DFT (r2SCAN) gives Ta<sub>6</sub>C (tantalum carbide) (P-31m, No. 162) an average DOS within approximately ±0.2 eV of the Fermi level of 0.820 states/eV per atom.

DFT (PBEsol) predicts that WCu8 (I4/mmm) (on the lattice of WNi8) has an average DOS within approximately ±0.2 eV of the Fermi level of 0.571 states/eV per atom, a G<sub>VRH</sub> of 71.95 GPa, an E<sub>VRH</sub> of 198.9 GPa, a C<sub>11</sub> of 421.8 GPa, a C<sub>12</sub> of 153.5 GPa and a C<sub>13</sub> of 265.4 GPa.

DFT (PBEsol) predicts that the Ta-Ni compound Ta<sub>7</sub>Ni (I4/mmm, No. 139) has an average DOS within approximately ±0.2 eV of the Fermi level of 0.735 states/eV per atom.

AM05 predicts that La<sub>2</sub>RhIn<sub>4</sub>Ge<sub>2</sub> (lanthanum rhodium indium germanide) (I4/mmm, No. 139) has an average DOS within approximately ±0.2 eV of the Fermi level of 0.442 states/eV per atom.

hybrid DFT (HSE06) gives Sn<sub>3</sub>Te<sub>4</sub> (tin telluride) (R-3m, No. 166) an average DOS within approximately ±0.2 eV of the Fermi level of 0.183 states/eV per atom.

r2SCAN+SOC gives HfFe2In (P4/mmm) (on the lattice of TiFe2In) an average DOS within approximately ±0.2 eV of the Fermi level of 0.473 states/eV per atom, a maximum local spin moment of 0.999 μB and a maximum absolute site-resolved orbital moment m<sub>orb</sub> of 0.020 μB.

DFT (r2SCAN) gives NbRu4Al3 (P4/mmm) an average DOS within approximately ±0.2 eV of the Fermi level of 0.506 states/eV per atom, a G<sub>VRH</sub> of 118.8 GPa, an E<sub>VRH</sub> of 304.6 GPa, a C<sub>11</sub> of 398.3 GPa, a C<sub>12</sub> of 146.2 GPa and a C<sub>13</sub> of 151.0 GPa.

WC gives AlB2-type TiB<sub>2</sub> (P6/mmm, No. 191) (shear strain of +2.25% between the [1-100] and [11-20] directions) an average DOS within approximately ±0.2 eV of the Fermi level of 0.134 states/eV per atom.

DFT (r2SCAN) gives the Sr-Pd-Zn-Al compound SrPd<sub>2</sub>ZnAl (I-4m2, No. 119) an average DOS within approximately ±0.2 eV of the Fermi level of 0.409 states/eV per atom, a G<sub>VRH</sub> of 22.34 GPa, an E<sub>VRH</sub> of 61.20 GPa, a C<sub>11</sub> of 109.6 GPa, a C<sub>12</sub> of 47.24 GPa and a C<sub>13</sub> of 72.92 GPa.

PBEsol+SOC gives the Y-Rh-Al compound YRh<sub>2</sub>Al<sub>2</sub> (I4/mmm, No. 139) an average DOS within approximately ±0.2 eV of the Fermi level of 0.509 states/eV per atom.

DFT (LDA) predicts that Mg<sub>4</sub>HgTe<sub>5</sub> (magnesium mercury telluride) (R-3m, No. 166) (at 2 GPa) has an average DOS within approximately ±0.2 eV of the Fermi level of 0.210 states/eV per atom.

r2SCAN+rVV10+SOC gives orthorhombic La2Cu2AlInGa4 (Pmm2, No. 25) (lattice fixed to that of La2Au2AlInGa4) an average DOS within approximately ±0.2 eV of the Fermi level of 0.285 states/eV per atom.

DFT (LDA) predicts that Cd<sub>2</sub>WVN<sub>4</sub> (cadmium tungsten vanadium nitride) (P-6m2, No. 187) has an average DOS within approximately ±0.2 eV of the Fermi level of 0.382 states/eV per atom, a spin polarization near E<sub>F</sub> of -27.60 % and a maximum local spin moment of 0.231 μB.

DFT (r2SCAN) predicts that Mn2B (I4/mcm) (at 6 GPa) has an average DOS within approximately ±0.2 eV of the Fermi level of 0.763 states/eV per atom.

LAK gives the Pd-Au-In compound Pd<sub>4</sub>AuIn (C2/m, No. 12) an average DOS within approximately ±0.2 eV of the Fermi level of 0.374 states/eV per atom.

r2SCAN+SOC gives Ag<sub>2</sub>TcFCl<sub>5</sub> (I4mm, No. 107) (with the lattice vectors of K<sub>2</sub>TcFCl<sub>5</sub>) an average DOS within approximately ±0.2 eV of the Fermi level of 0.889 states/eV per atom.

OFR2 gives the Ca-Au-Ga compound Ca<sub>5</sub>Au<sub>4</sub>Ga (P4/mmm, No. 123) (with the lattice vectors of Ca<sub>5</sub>Au<sub>4</sub>Mg) (remark: doubtful) an average DOS within approximately ±0.2 eV of the Fermi level of 0.702 states/eV per atom.

DFT (PBEsol) predicts that LaRu<sub>2</sub>FeO<sub>6</sub> (lanthanum ruthenium iron oxide) (R3, No. 146) (biaxially strained by -2.4% in the (0001) plane) has an average DOS within approximately ±0.2 eV of the Fermi level of 0.511 states/eV per atom, a spin polarization near E<sub>F</sub> of 76.58 % and a maximum local spin moment of 3.587 μB.

DFT (r2SCAN) predicts that the Ta-Mo compound Ta<sub>2</sub>Mo<sub>5</sub> (C2/m, No. 12) (with the lattice vectors of V<sub>2</sub>Mo<sub>5</sub>) has an average DOS within approximately ±0.2 eV of the Fermi level of 0.463 states/eV per atom, a G<sub>VRH</sub> of 145.3 GPa, an E<sub>VRH</sub> of 383.2 GPa, a Poisson's ratio (Voigt–Reuss–Hill average) of 0.319, a longitudinal sound speed in the polycrystalline material of 6.387 km/s and an aggregate shear-wave velocity V<sub>S</sub> of 3.293 km/s.

AM05 gives Mo2Al3 (I4/mmm) (+2.4% biaxial strain in the (001) plane) an average DOS within approximately ±0.2 eV of the Fermi level of 0.511 states/eV per atom.

DFT (r2SCAN) predicts that the Rh-Cu-Ni compound Rh<sub>8</sub>CuNi (P4/mmm, No. 123) has an average DOS within approximately ±0.2 eV of the Fermi level of 1.321 states/eV per atom.

DFT (PBEsol) predicts that Hg<sub>2</sub>SnSiAs<sub>4</sub> (I-42m, No. 121) has an average DOS within approximately ±0.2 eV of the Fermi level of 0.139 states/eV per atom.

BEEF-vdW predicts that BiTeSe3 (P21/m) (at 2 GPa) has an average DOS within approximately ±0.2 eV of the Fermi level of 0.367 states/eV per atom.

r2SCAN+rVV10 predicts that TaCu (P21/m) (on the lattice of TaRh) has an average DOS within approximately ±0.2 eV of the Fermi level of 0.806 states/eV per atom and a Fermi-surface average of v<sub>F</sub> of 3.822 10⁵ m/s.

HISS+SOC predicts that the Ta-Co-Al compound TaCo<sub>2</sub>Al<sub>5</sub> (I4/mmm, No. 139) (at 1.5 GPa) has an average DOS within approximately ±0.2 eV of the Fermi level of 0.101 states/eV per atom.

DFT (LDA) gives the Ti-Ga compound Ti<sub>3</sub>Ga (I4/mmm, No. 139) (biaxially strained by +1% in the (001) plane) an average DOS within approximately ±0.2 eV of the Fermi level of 0.983 states/eV per atom and a Fermi-surface average of v<sub>F</sub> of 2.453 10⁵ m/s.

DFT (LDA) predicts that WIn<sub>2</sub>OF<sub>5</sub> (I4mm, No. 107) (at 12 GPa) has an average DOS within approximately ±0.2 eV of the Fermi level of 0.567 states/eV per atom.

DFT (r2SCAN) predicts that the Sc-Ru-Co compound Sc<sub>2</sub>Ru<sub>3</sub>Co (R-3m, No. 166) has an average DOS within approximately ±0.2 eV of the Fermi level of 0.713 states/eV per atom, a spin polarization near E<sub>F</sub> of -24.64 %, a G<sub>VRH</sub> of 52.20 GPa, an E<sub>VRH</sub> of 143.0 GPa, a C<sub>11</sub> of 268.5 GPa and a C<sub>12</sub> of 185.9 GPa.

hybrid DFT (HSE06) predicts that CaRuCuSi2 (I-4m2) (-1% biaxial strain in the (001) plane) has an average DOS within approximately ±0.2 eV of the Fermi level of 0.446 states/eV per atom.

MS-B86bl predicts that Sr<sub>4</sub>GaSi<sub>3</sub> (strontium gallium silicide) (Pmm2, No. 25) (+0.5% axial strain in the [001] direction) has an average DOS within approximately ±0.2 eV of the Fermi level of 0.286 states/eV per atom.

LDA+SOC gives TiFeBC (P4/nmm, No. 129) (remark: not the ground state) an average DOS within approximately ±0.2 eV of the Fermi level of 0.445 states/eV per atom, a maximum local spin moment of 1.264 μB and a maximum absolute site-resolved orbital moment m<sub>orb</sub> of 0.040 μB.

r2SCAN-L predicts that the Mn-Pb-Al compound Mn<sub>5</sub>Pb<sub>2</sub>Al (I4/mmm, No. 139) has an average DOS within approximately ±0.2 eV of the Fermi level of 0.745 states/eV per atom, a spin polarization near E<sub>F</sub> of -27.73 % and a maximum local spin moment of 3.172 μB.